Computed values

* ZrCp(NMe2)3 adsorbed on bare TiN(111), ending in Ti, coverage 0.68 per nm², reacted: split into ZrC11H21N3 (on Ti) and 2 × H (on Ti), 3 C-H bonds opened and 1 Zr-H bond formed: rev-vdW-DF2 (remark: the same calculation in r2SCAN+rVV10 missed its lab check; other products may be lower) energy change on reactive adsorption of the gas-phase molecule (negative if exothermic) -7.31 eV
* XeF2 on clean GaAs(110), coverage 0.74 per nm², reacted: split into Xe (unbound), F (on Ga) and F (on As), 2 Xe-F bonds opened: r²SCAN+rVV10 (remark: this method missed its lab check) energy change on reactive adsorption of the gas-phase molecule (negative if exothermic) -5.04 eV